Computed values

Task: estimate the PET-OMAD-S (machine-learned potential) result for Zr4Ag4Si3Ge5 (I4mm).
Answer: shear modulus (VRH average) 64.75 GPa, isotropic Young's modulus in the Voigt–Reuss–Hill (VRH) scheme 163.9 GPa, maximum zone-centre phonon frequency ω_max of the modelled cell 325.1 cm⁻¹, mixing energy relative to ZrAgGe2 and ZrAgSi2 in the P4/nmm structure 7.818 meV per atom, polycrystalline Poisson's ratio ν (Hill average) 0.266 and isotropic aggregate V_P 5.196 km s⁻¹